Calculations on a surface O atom (bonded to H and Zn, and to Si of the adsorbate; donating an H bond to O; 0.6 Å above the adsorbate-free surface's top heavy atom) beside intact adsorbed SiHCl3 on (0001) face of wurtzite-structure ZnO after hydroxylation, carrying 5.6 OH bridges per nm² (θ = 0.92 nm⁻²) with r2SCAN ΔSCF on r2SCAN+rVV10 geometries (remark: its lab check passed, but had no case like this; the slab has an unscreened polarization field; at best metastable, as a reacted form is lower; a bond of the surface opens) yield a final-state (screening) part of the O 1s shift (relative to the substrate's own line) of 1.18 eV. With PBEsol ΔSCF on HSE06 geometries, we obtain for an O atom (bonded to 1 Al at 1.81 Å and 2 Ga at 1.88 to 1.94 Å; 4.5 Å from the defect's centre; 0.1 Å into the amorphous Al2O3 from the interface) at an O vacancy (charge +2; 0.2 Å into the amorphous InGaZnO4 from the interface) in a stack of amorphous InGaZnO4 capped with amorphous Al2O3 (remark: atoms' shifts narrowly missed their lab check; one small model of the interface; includes a wider rearrangement of the stack) a final-state (screening) part of the O 1s shift (relative to the same atom without the defect) of 0.05 eV. With PBEsol ΔSCF on HSE06 geometries, we obtain for an O atom (bonded to 3 Si at 1.80 to 1.86 Å; 4.7 Å from the defect's centre; 4.7 Å into the amorphous SiO2 from the other interface) at an O vacancy (charge +2; 4.6 Å into the amorphous SiO2 from the interface) in a stack of layer of (100)-oriented o-Hf0.5Zr0.5O2 with an amorphous SiO2 underlayer (remark: atoms' shifts narrowly missed their lab check; one small model of the interface; the alloy is an ordered stand-in; atoms move off their sites) a final-state (screening) part of the O 1s shift (relative to the same atom without the defect) of -0.46 eV.